First-principles data

Within DFT (PBE), GaAl6Sb7 [I-4m2] ((001) plane strained biaxially by +1%, remaining dimensions unchanged) is found to have a mean electron effective mass of 0.12 m_e.
Hf2Zr2SnO10 [R-3m] was studied in DFT (PBEsol), where its mean electron effective mass equals 2.11 m_e.
PbCdO2 [P4mm] was studied in DFT-LDA (remark: doubtful), where its mean electron effective mass equals 0.68 m_e.
Within DFT (PBEsol), a sheet of HfZrSe4 (remark: doubtful) is found to have a mean electron effective mass of 0.29 m_e.
Within AM05, yttrium sesquichloride (Y2Cl3) [C2/m] ((001) in-plane biaxial strain of +2.4%) is found to have a mean electron effective mass of 2.27 m_e.
Y5Al2N7 [R-3m] was studied in DFT (PBE) (remark: doubtful: the gap is so narrow that the bands may be inverted), where its mean electron effective mass equals 0.24 m_e.
Within SCAN, Lu2TaNbO8 [P2] (ε_[100] = -2.25%, uniaxial) (remark: doubtful) is found to have a mean electron effective mass of 2.68 m_e.
Si2O3H2 [R-3] (+1.2% uniaxial strain along [0001]) was studied in rev-vdW-DF2, where its mean electron effective mass equals 1.35 m_e.
MgZn5O6 [Cm] (ε_[001] = +2.4%, uniaxial) was studied in DFT (PBE), where its mean electron effective mass equals 0.18 m_e.
HfCl4 [P2/c] (-2% uniaxial strain along [001]) was studied in PBE+D3(BJ) (remark: doubtful), where its mean electron effective mass equals 2.55 m_e.
Within rev-vdW-DF2, Na3BN2 [P21/c] is found to have a mean electron effective mass of 0.45 m_e.
Within r2SCAN meta-GGA, K2NiF4-type Sr2ZrO4 ((001) in-plane biaxial strain of -1.5%) (remark: doubtful) is found to have a mean electron effective mass of 0.53 m_e.
Within DFT (PBEsol), a nanosheet of InGaS2 (fixed InGaSe2 cell) is found to have a mean electron effective mass of 0.20 m_e.
YSc2InN4 [I4/mmm] was studied in DFT (PBEsol), where its mean electron effective mass equals 0.30 m_e.
Within PBE+D3, Cs2BaPbI6 [P4/mmm] is found to have a mean electron effective mass of 0.22 m_e.
strontium fluoride (SrF2) [Pnma] was studied in DFT (PBEsol), where its mean electron effective mass equals 0.48 m_e.
Within PBEsol+D3(BJ), a nanosheet of bismuth sulfide (Bi2S3) (ε_biax = -2% in plane) (remark: doubtful) is found to have a mean electron effective mass of 0.28 m_e.
Within r2SCAN meta-GGA, SiGe [C2/c] (at 1 gigapascals) (remark: doubtful) is found to have a mean electron effective mass of 0.26 m_e.
Within DFT (PBE), Sc2AlN3 [P-3m1] (ε_[0001] = +2.4%, uniaxial) is found to have a mean electron effective mass of 0.32 m_e.
Within optB88-vdW, SnSi4C5 [P3m1] (ε_[1-100] = -3%, uniaxial) is found to have a mean electron effective mass of 0.38 m_e.
SiGe3O8 [Immm] was studied in MS2, where its mean electron effective mass equals 0.27 m_e.
Within DFT (PBE), Na4TeO5 [P-1] ((100) in-plane biaxial strain of -3.6%) is found to have a mean electron effective mass of 0.44 m_e.
Within MS2, CdZnTe2 [P-4m2] (-1.6% uniaxial strain along [001]) is found to have a mean electron effective mass of 0.09 m_e.
Ga2InP3 [P3m1] (-1.5% biaxial strain in the (0001) plane) was studied in optB88-vdW, where its mean electron effective mass equals 0.09 m_e.
Within DFT (PBE), Li2TaSbO6 [R-3] is found to have a mean electron effective mass of 0.63 m_e.
In experiments on SiO2 (amorphous), the electron mass is 0.5 m_e (film, tunnelling effective mass, thermally grown thin oxide, Fowler-Nordheim tunnelling). silica (SiO2) [Pna21] was studied in vdW-DF2, where its mean electron effective mass equals 0.55 m_e.
AlB5N4P2 [Cm] was studied in PBE+D3(BJ) (remark: doubtful), where its mean electron effective mass equals 1.07 m_e.
Within DFT-LDA, LaBiAl2O6 [R32] is found to have a mean electron effective mass of 0.32 m_e.
Within r2SCAN meta-GGA, WMoO6 [Cmmm] is found to have a mean electron effective mass of 0.26 m_e.
A nanosheet of gallium telluride (GaTe) (fixed GaSe cell) was studied in r2SCAN meta-GGA, where its mean electron effective mass equals 0.28 m_e.
Within r2SCAN meta-GGA, hafnium germanate (HfGeO4) [P-4m2] (at 3 gigapascals) is found to have a mean electron effective mass of 0.29 m_e.
Na2WO4 [Fd-3m] (+0.8% biaxial strain in the (001) plane) was studied in DFT-LDA, where its mean electron effective mass equals 0.54 m_e.